{"compound": "Pd8AuIn2(100) surface", "space_group": "C2/m, monoclinic", "system": "13.4 Å film", "method": "SG4", "remark": "doubtful: it includes the strain energy of another functional's geometry", "surface energy [J/m2]": 1.66}
{"compound": "La3RuIn", "space_group": "R3c, rhombohedral", "system": "Pb replacing In, 1 in 6", "method": "MS1", "remark": "doubtful: it includes the strain energy of another functional's geometry", "substitution energy [eV]": -0.41}